Simulation summary

With r2SCAN meta-GGA, we obtain for triclinic Ti3NbIr in P-1, #2 a plasma energy of 3.20 eV, a root-mean-square Fermi velocity of 2.51 ×10⁵ m/s, a bulk resistivity × electron mean free path of 13.1 ×10⁻¹⁶ Ω m², a ħω_p,min of 2.78 eV, a largest intraband plasma frequency of 3.69 eV and a product of resistivity and electron mean free path along the most favourable axis of 10.2 ×10⁻¹⁶ Ω m².

Calculations on La2NiAl6Si4 in R-3m with r2SCAN meta-GGA yield a plasma energy of 3.33 eV, a root-mean-square Fermi velocity of 6.17 ×10⁵ m/s, a bulk resistivity × electron mean free path of 28.7 ×10⁻¹⁶ Ω m², a ħω_p,min of 1.97 eV, a largest intraband plasma frequency of 3.84 eV and a product of resistivity and electron mean free path along the most favourable axis of 22.0 ×10⁻¹⁶ Ω m².

Calculations on orthorhombic PtAu6In in Amm2, #38 with r2SCAN meta-GGA yield a plasma energy of 6.47 eV, a root-mean-square Fermi velocity of 9.00 ×10⁵ m/s, a bulk resistivity × electron mean free path of 11.9 ×10⁻¹⁶ Ω m², a ħω_p,min of 5.29 eV, a largest intraband plasma frequency of 7.66 eV and a product of resistivity and electron mean free path along the most favourable axis of 9.66 ×10⁻¹⁶ Ω m².

Calculations on cubic Sr3AuN in Pm-3m, #221 with r2SCAN+rVV10 yield a plasma energy of 3.22 eV, a root-mean-square Fermi velocity of 4.70 ×10⁵ m/s and a bulk resistivity × electron mean free path of 24.0 ×10⁻¹⁶ Ω m².

With r2SCAN meta-GGA, we obtain for orthorhombic Sc5MgRh6 in Immm, #71 a plasma energy of 4.34 eV, a root-mean-square Fermi velocity of 6.75 ×10⁵ m/s, a bulk resistivity × electron mean free path of 18.9 ×10⁻¹⁶ Ω m², a ħω_p,min of 4.06 eV, a largest intraband plasma frequency of 4.72 eV and a product of resistivity and electron mean free path along the most favourable axis of 17.0 ×10⁻¹⁶ Ω m².

With r2SCAN meta-GGA, we obtain for orthorhombic Hf2Ni3Rh3 in Pmmm, #47 a plasma energy of 4.16 eV, a root-mean-square Fermi velocity of 4.74 ×10⁵ m/s, a bulk resistivity × electron mean free path of 14.5 ×10⁻¹⁶ Ω m², a ħω_p,min of 3.59 eV, a largest intraband plasma frequency of 4.50 eV and a product of resistivity and electron mean free path along the most favourable axis of 12.1 ×10⁻¹⁶ Ω m².

With r2SCAN meta-GGA, we obtain for monoclinic La2Ni3Si2 in C2/m, #12 a plasma energy of 3.75 eV, a root-mean-square Fermi velocity of 3.92 ×10⁵ m/s, a bulk resistivity × electron mean free path of 14.5 ×10⁻¹⁶ Ω m², a ħω_p,min of 2.75 eV, a largest intraband plasma frequency of 5.05 eV and a product of resistivity and electron mean free path along the most favourable axis of 8.34 ×10⁻¹⁶ Ω m².

With r2SCAN meta-GGA, we obtain for Ca2Cu3Zn2 in C2/m a plasma energy of 5.44 eV, a root-mean-square Fermi velocity of 7.16 ×10⁵ m/s, a bulk resistivity × electron mean free path of 12.7 ×10⁻¹⁶ Ω m², a ħω_p,min of 3.56 eV, a largest intraband plasma frequency of 6.25 eV and a product of resistivity and electron mean free path along the most favourable axis of 9.85 ×10⁻¹⁶ Ω m².